At the DFT (r2SCAN) level, Cr3S8Sn [R-3m, #166] shows a log moment slope with log volume of 0.68 and a hydrostatic bulk modulus of 43.7 GPa.

According to r2SCAN+U, BaCoEu2O5 [Immm, #71] has a log moment slope with log volume of 0.08 and a hydrostatic bulk modulus of 130 GPa.

At the DFT (r2SCAN) level, CeCo9Si4 [I4/mcm, #140] shows a log moment slope with log volume of 1.48 and a hydrostatic bulk modulus of 191 GPa.

According to r2SCAN+U, Ba2BiCoO6 [I4/mmm] has a log moment slope with log volume of 0.24 and a hydrostatic bulk modulus of 116 GPa.

According to DFT (r2SCAN), CoLa6Pd2 [P21/c, #14] has a log moment slope with log volume of 4.39 and a hydrostatic bulk modulus of 33.8 GPa.

At the DFT (r2SCAN) level, C3CsMnN3 [Fm-3m, #225] shows a log moment slope with log volume of 0.37 and a hydrostatic bulk modulus of 81.7 GPa.

At the r2SCAN+U level, CaLa2Mn3O9 [P-3c1, #165] shows a log moment slope with log volume of 0.40 and a hydrostatic bulk modulus of 181 GPa.

At the DFT (r2SCAN) level, Hf2InV [P4/mmm, #123] shows a log moment slope with log volume of 1.19 and a hydrostatic bulk modulus of 116 GPa.

According to DFT (r2SCAN), CrMg3Rh4 [P4/mmm, #123] has a log moment slope with log volume of 0.85 and a hydrostatic bulk modulus of 140 GPa.

At the DFT (r2SCAN) level, Al3Mn2Nb3 [Immm, #71] shows a log moment slope with log volume of 1.34 and a hydrostatic bulk modulus of 120 GPa.

According to DFT (r2SCAN), Fe7Co [R-3m] has a log moment slope with log volume of 0.52 and a hydrostatic bulk modulus of 186 GPa.

At the DFT (r2SCAN) level, CaY2Co4Ga2 [C2/m] shows a log moment slope with log volume of 1.06 and a hydrostatic bulk modulus of 83.5 GPa.

At the DFT (r2SCAN) level, Ti5Ta2Nb4 [C2/m] shows a log moment slope with log volume of 6.14 and a hydrostatic bulk modulus of 132 GPa.

According to r2SCAN+rVV10, InTe2Ti [P-3m1, #164] has a log moment slope with log volume of 1.95 and a hydrostatic bulk modulus of 39.4 GPa.

According to DFT (r2SCAN), NiAs-type CrTe has a log moment slope with log volume of 0.27 and a hydrostatic bulk modulus of 65.2 GPa. Experimentally, it has a bulk modulus of 45.2 GPa.

At the DFT (r2SCAN) level, TaVRu [P4/nmm] shows a log moment slope with log volume of 3.84 and a hydrostatic bulk modulus of 243 GPa.